DFT results

According to HSE06, the (110) facet of TiSrO3 (No. 99) (terminated by a half-occupied layer of O over SrTiO, from the bulk band edges) has an electron affinity of 3.68 eV. In experiments on TiSrO3 (Pm-3m), the electron affinity is 3.9 eV. According to r2SCAN+rVV10, the (311) facet of SiAs4Se8 (No. 216) (terminated by a half-occupied layer of Se over Si and 2 As, from the bulk band edges) has an electron affinity of 4.57 eV. At the HSE06 level, the (11-20) facet of BiSrO3 (No. 146) (terminated by O over 2 O, from the bulk band edges) shows an electron affinity of 2.81 eV. At the r2SCAN level, the (110) surface of Na2LiGaAs2 (Cmce) (ending in Na over As and Ga, from the bulk band edges) shows an electron affinity of 2.83 eV. At the r2SCAN+rVV10 level, the (010) facet of As2Te3O11 (No. 2) (terminated by O over Te, a half-occupied layer of O and As, from the bulk band edges) shows an electron affinity of 2.93 eV. At the r2SCAN+rVV10 level, the (100) surface of Sr2GeSe2S2 (Ama2) (ending in half a plane of Sr over Se, from the bulk band edges) shows an electron affinity of 2.44 eV. According to r2SCAN, the (100) facet of WSr2O5 (No. 62) (terminated by a half-occupied layer of O over Sr, from the bulk band edges) has an electron affinity of 2.09 eV. According to HSE06, the (10-11) facet of Sn3Co2Te3 (No. 148) (terminated by a half-occupied layer of Sn2Te2 over SnTe2, from the bulk band edges) has an electron affinity of 4.01 eV.